1. α-cristobalite SiO2(101) with 4.9 single silanols per nm², band of the bend of OH bonded to Si (mixed with the Si-O stretch of OH bonded to Si; one mode per cell) at the reacting site after the step O-H* + Hf(MeCp)2Me(OMe) → O-Hf(MeCp)2Me* + MeOH, 1.6 nm² cell: r2SCAN+rVV10 (remark: the product may have lower forms) relative weight of the specified vibration in the band 51 %
2. β-Si3N4(0001) with surface densities of 6.0 nm⁻² for NH2 and 6.0 nm⁻² for NH, band of the rock of NH2 bonded to Hf (one mode per cell) at the reacting site before the step N-HfCl(NH2)2* + NH3 → N-Hf(NH2)3* + HCl (earlier: HfCl4 binds at N-H and loses Cl as HCl, then NH3 replaces the grafted group's Cl with NH2, releasing HCl (twice)), supercell cross-section 1.5 nm²: r2SCAN+rVV10 (remark: less sure, as it couples to atoms that were held) relative weight of the specified vibration in the band 53 %